formula, case, theory, remark, ⁷¹Ga quadrupolar coupling constant C_Q [MHz]
amorphous InGaZnO4 of low density (4.75 g/cm³), "Ga atom (bonded to 4 O; 3.22 Å from the defect) at interstitial H (charge -1; as H on metal; nearest metals Ga at 1.6 Å, Zn at 2.1 Å, Ga at 3.2 Å, Zn at 3.4 Å and In at 3.7 Å)", HSE06 on r2SCAN geometries, "such values missed their lab check; a learned potential made the glass; usually not the lowest form at this charge; the sign means little, as η is near 1", 15.2